{"compound": "hexagonal AuPd2Sc3Mg3", "space_group": "P-62m", "system": "(10-10) face, film thickness 18.7 Å", "method": "PET-OMat-S (machine-learned potential)", "surface energy [J/m2]": 1.05}
{"compound": "In3Al2P5", "space_group": "C2", "system": "(100) surface, 18.1 Å film", "method": "MS0", "remark": "doubtful: it includes the strain energy of another functional's geometry", "surface energy [J/m2]": 1.63}
{"compound": "orthorhombic La2OS2", "space_group": "Cmc2_1", "system": "(010) face, film thickness 7.6 Å", "method": "GGA-PBEsol", "surface energy [J/m2]": 0.84}
{"compound": "trigonal Ga3N2P", "space_group": "P3m1", "system": "(11-20) face, film thickness 6.8 Å", "method": "HSE", "remark": "doubtful: it includes the strain energy of another functional's geometry", "surface energy [J/m2]": 0.67}
{"compound": "cubic NaFr2AsBr6", "space_group": "Fm-3m", "system": "(110) face, film thickness 11.7 Å", "method": "PET-MAD-S 1.6+D3(BJ) (machine-learned potential)", "surface energy [J/m2]": 0.30}
{"compound": "TaWGe2Si2", "space_group": "P4/mmm", "system": "(110) surface, 9.3 Å film", "method": "r²SCAN", "surface energy [J/m2]": 2.06}
{"compound": "rhombohedral W2Ta5", "space_group": "R-3m", "system": "(0001) face, film thickness 6.5 Å", "method": "HSE", "remark": "doubtful: it includes the strain energy of another functional's geometry", "surface energy [J/m2]": 3.65}
{"compound": "orthorhombic SnPb2SSe2", "space_group": "Imm2", "system": "(010) face, film thickness 12.0 Å", "method": "MS-PBEl", "remark": "doubtful: it includes the strain energy of another functional's geometry", "surface energy [J/m2]": 0.09}
{"compound": "LaCu3Ge2", "space_group": "P63/mmc", "system": "(10-10) surface, 10.6 Å film", "method": "vdW-DF3-opt1", "remark": "doubtful: it includes the strain energy of another functional's geometry", "surface energy [J/m2]": 1.54}
{"compound": "hexagonal Ga2Mg", "space_group": "P6_3/mmc", "system": "(0001) face, film thickness 13.6 Å", "method": "HISS", "remark": "doubtful: it includes the strain energy of another functional's geometry", "surface energy [J/m2]": 1.50}
{"compound": "monoclinic KRbSe5", "space_group": "Cm", "system": "(010) face, film thickness 12.6 Å", "method": "r2SCAN+D3(BJ)", "surface energy [J/m2]": 0.39}
{"compound": "trigonal Cs3Cl2Br", "space_group": "P-3m1", "system": "(11-20) face, film thickness 9.9 Å", "method": "PBEsol+D3(BJ)", "remark": "doubtful: it includes the strain energy of another functional's geometry", "surface energy [J/m2]": 0.29}
{"compound": "triclinic In4Ag5", "space_group": "P-1", "system": "(001) face, film thickness 8.8 Å", "method": "optPBE-vdW", "remark": "doubtful: it includes the strain energy of another functional's geometry", "surface energy [J/m2]": 0.67}
{"compound": "ScMoO4F", "space_group": "C2/m", "system": "(001) surface, 14.8 Å film", "method": "MS0", "remark": "doubtful: it includes the strain energy of another functional's geometry", "surface energy [J/m2]": 0.48}
{"compound": "rhombohedral ReBaF6", "space_group": "R-3m", "system": "(11-20) face, film thickness 11.2 Å", "method": "GGA-PBEsol", "surface energy [J/m2]": 0.20}
{"compound": "hexagonal AuYbSb", "space_group": "P6_3mc", "system": "(10-10) face, film thickness 16.1 Å", "method": "GGA-PBEsol", "surface energy [J/m2]": 1.03}
{"compound": "orthorhombic RhMg2Sr", "space_group": "Cmcm", "system": "(001) face, film thickness 16.0 Å", "method": "SOGGA", "surface energy [J/m2]": 0.87}
{"compound": "MgZrN2", "space_group": "I41/amd", "system": "(101) surface, 8.0 Å film", "method": "LDA", "surface energy [J/m2]": 1.81}
{"compound": "triclinic Nb3Ta10", "space_group": "P-1", "system": "(010) face, film thickness 5.4 Å", "method": "HSE", "remark": "doubtful: it includes the strain energy of another functional's geometry", "surface energy [J/m2]": 3.02}
{"compound": "rhombohedral Mo6V", "space_group": "R-3m", "system": "(10-11) face, film thickness 3.7 Å", "method": "GGA-PBEsol", "surface energy [J/m2]": 3.38}
{"compound": "hexagonal Mg3Ba", "space_group": "P6_3/mmc", "system": "(0001) face, film thickness 8.0 Å", "method": "PET-MAD-S 1.6 (machine-learned potential)", "remark": "doubtful: the cell, or its vacuum, may be too small for this result", "surface energy [J/m2]": 0.52}
{"compound": "tetragonal In4Ba9", "space_group": "I4/m", "system": "(101) face, film thickness 16.2 Å", "method": "HISS", "remark": "doubtful: it includes the strain energy of another functional's geometry", "surface energy [J/m2]": 0.34}
{"compound": "triclinic Al4GaCu7", "space_group": "P-1", "system": "(001) face, film thickness 6.3 Å", "method": "r²SCAN", "surface energy [J/m2]": 1.15}
{"compound": "Hf2NiC", "space_group": "Cmcm", "system": "(001) surface, 10.1 Å film", "method": "GGA-PBEsol", "surface energy [J/m2]": 2.72}
{"compound": "PtBi2", "space_group": "Pnnm", "system": "(100) surface, 11.2 Å film", "method": "HISS+SOC", "remark": "doubtful: it includes the strain energy of another functional's geometry", "surface energy [J/m2]": 1.00}
{"compound": "tetragonal NbTi2Sb", "space_group": "P4/mmm", "system": "(110) face, film thickness 7.3 Å", "method": "r2SCAN+SOC", "surface energy [J/m2]": 1.46}
{"compound": "tetragonal CuCoTi6", "space_group": "I4/mmm", "system": "(100) face, film thickness 6.3 Å", "method": "HSE", "remark": "doubtful: it includes the strain energy of another functional's geometry", "surface energy [J/m2]": 1.93}
{"compound": "monoclinic Y5S6", "space_group": "C2/m", "system": "(010) face, film thickness 17.3 Å", "method": "r2SCAN+SOC", "remark": "doubtful: it includes the strain energy of another functional's geometry", "surface energy [J/m2]": 1.49}
{"compound": "orthorhombic ZnAu8Hf2", "space_group": "Immm", "system": "(010) face, film thickness 9.8 Å", "method": "HSE", "remark": "doubtful: it includes the strain energy of another functional's geometry", "surface energy [J/m2]": 1.25}
{"compound": "WRu3", "space_group": "I4/mmm", "system": "(100) surface, 9.5 Å film", "method": "GGA-PBEsol", "surface energy [J/m2]": 3.46}
{"compound": "trigonal TlCaSbCl6", "space_group": "P312", "system": "(11-20) face, film thickness 7.0 Å", "method": "mBEEF", "remark": "doubtful: it includes the strain energy of another functional's geometry", "surface energy [J/m2]": 0.20}
{"compound": "orthorhombic HgCdMgS3", "space_group": "Imm2", "system": "(010) face, film thickness 6.2 Å", "method": "r2SCAN+rVV10+SOC", "remark": "doubtful: it includes the strain energy of another functional's geometry", "surface energy [J/m2]": 0.59}